GFN1-xTB (tight binding) gives In5AlP5Sb (P3m1) ([1-100] axis strained uniaxially by -1%) an energy relative to the unstrained cell of -1.624 meV/atom and a uniaxial stress, positive in tension of -0.310 GPa.
CHGNet 0.3.0 (machine-learned potential) gives Nb3Mo13 (Amm2) (-2.4% biaxial strain in the (001) plane) an energy relative to the unstrained cell of 10.81 meV/atom and a mean in-plane stress, positive in tension of -4.897 GPa.
PET-OMat-S (machine-learned potential) predicts that RhPdAs (P4/nmm) ([100] axis strained uniaxially by +0.8%) has an energy relative to the unstrained cell of 0.421 meV/atom and a uniaxial stress, positive in tension of 0.943 GPa.
r2SCAN meta-GGA gives Ca2Au5Al2 (P4/mmm) ((100)-plane biaxial strain: +1%) an energy relative to the unstrained cell of 1.538 meV/atom and a mean in-plane stress, positive in tension of 0.971 GPa.
EAM (force field) gives Co2PtNi (Amm2) ((100)-plane biaxial strain: -4.5%) an energy relative to the unstrained cell of 58.76 meV/atom and a mean in-plane stress, positive in tension of -20.11 GPa.
DFT (PBEsol) gives AgBC4PN3 (R3m) ([11-20] axis strained uniaxially by +1.2%) an energy relative to the unstrained cell of 0.082 meV/atom and a uniaxial stress, positive in tension of 0.157 GPa.
PET-OMat-S (machine-learned potential) gives Cu2CdSnSe4 (Pmm2) (shear strain of +1.5% between the [001] and [010] directions) an energy relative to the unstrained cell of 0.487 meV/atom and a shear stress of 0.406 GPa.
DFT (PBEsol) predicts that B6PBi3Sb2 (P3m1) ([1-100] axis strained uniaxially by +1.6%) has an energy relative to the unstrained cell of 2.431 meV/atom and a uniaxial stress, positive in tension of 2.781 GPa.
rigid-ion Morse (force field) gives ordered Sn0.75Ge0.25O2 (Immm) ((001)-plane biaxial strain: -1.6%) an energy relative to the unstrained cell of 10.70 meV/atom and a mean in-plane stress, positive in tension of -9.800 GPa.
MACE-MPA-0 (machine-learned potential) predicts that Ta2WCo9 (R3m) (+1% biaxial strain in the (10-10) plane) has an energy relative to the unstrained cell of 3.188 meV/atom and a mean in-plane stress, positive in tension of 4.185 GPa.
MACE-MPA-0 (machine-learned potential) gives Ba3CaSn2O9 (P-3m1) ((10-10)-plane biaxial strain: -1%) an energy relative to the unstrained cell of 1.662 meV/atom and a mean in-plane stress, positive in tension of -1.699 GPa.
MACE-MPA-0 (machine-learned potential) predicts that TiSi (Cmmm) ([001] axis strained uniaxially by +1.5%) has an energy relative to the unstrained cell of 1.117 meV/atom and a uniaxial stress, positive in tension of 1.602 GPa.